Simulation summary

- AuCo2Zr2 (#127), Co_{Zr}⁰ defect, 30-atom cell: DFT (r2SCAN) spin polarisation near the Fermi level -7.18 %, largest spin moment on one atom 1.954 μB
- TiCoPtAl (I-4m2), neutral Ti-on-Al antisite, 32-atom cell: DFT (r2SCAN) spin polarisation near the Fermi level 26.93 %, largest spin moment on one atom 0.966 μB
- Co2PdNi (P3m1): DFT (PBEsol) spin polarisation near the Fermi level -59.36 %, largest spin moment on one atom 1.818 μB
- Hf2Zr2S7Te (Pm), V substituting for Zr (next to 4 S and 2 Te), 1 in 4: r²SCAN+D3(BJ) spin polarisation near the Fermi level 59.04 %
- EuGa2Al2 (I4/mmm), (100) surface, 4.2 Å film: DFT (PBEsol) spin polarisation near the Fermi level 57.11 %, largest spin moment on one atom 6.870 μB
- SrCuFeCoF8 (Cmm2): DFT (PBEsol) spin polarisation near the Fermi level -81.48 %, largest spin moment on one atom 3.664 μB, energy of mixing from SrCuCo2F8 and SrCuFe2F8 in the Cmmm structure -3.091 meV/atom
- MnAu3 (I4/mmm), (100) surface, 6.0 Å film: DFT (r2SCAN) (remark: doubtful) spin polarisation near the Fermi level -14.39 %
- Ga3Co4Fe (#123): MS-B86bl (remark: doubtful) spin polarisation near the Fermi level 15.39 %
- C15 Co2Nb (#227), Lu_{Nb} defect, 1 in 8: hybrid DFT (HSE06) spin polarisation near the Fermi level 3.44 %, largest spin moment on one atom 1.918 μB
- cubic FeSrO3, Cu_{Fe} defect, 1 in 8: DFT (LDA) (remark: doubtful) spin polarisation near the Fermi level -19.48 %
- CrTi4CN4 (#12), V_{Ti}⁰ defect (next to 2 C and 4 N), 30-atom cell: DFT (PBEsol) (remark: not the ground state) spin polarisation near the Fermi level -6.34 %, net spin moment of the cell 5.349 μB, largest spin moment on one atom 1.891 μB
- PdMnP(100) surface (#129), 7.3 Å film: DFT (PBEsol) spin polarisation near the Fermi level -6.76 %, largest spin moment on one atom 2.828 μB
- Co4CaP2 (#136), V_{P}⁰ defect, 28-atom cell: r²SCAN+rVV10 spin polarisation near the Fermi level -34.53 %, largest spin moment on one atom 1.670 μB
- OsK2Br6 (#225), S_{Br} defect, 16.7% S: WC (remark: doubtful: a missing or small moment may come from starting with too little spin, or none) spin polarisation near the Fermi level 32.48 %, net spin moment of the cell 1.014 μB, largest spin moment on one atom 0.433 μB
- Co5Hf (#216), Co_{Hf}⁰ defect, 24-atom cell: HISS (remark: doubtful: the run may have ended in a false, metastable or unconverged electronic or spin state) spin polarisation near the Fermi level -16.84 %, net spin moment of the cell 37.1 μB, largest spin moment on one atom 2.389 μB
- CoAg2Ba2O2Se2(100) surface (#139), 8.1 Å film: DFT (LDA) spin polarisation near the Fermi level -64.42 %, largest spin moment on one atom 2.194 μB